Calculated properties

compound  functional  remark  site-to-site standard deviation of the energy difference between the OH configuration with two adjacent trapped electrons and the hydride configuration (q = -1) [eV]
hydrogen interstitial (H_i) in amorphous In-Ga oxide with In:Ga = 1:2  DD-PBE0  a learned potential made the glass; not checked against measurements; some of its traps are shallow in r2SCAN, and may ionise in a larger cell  0.39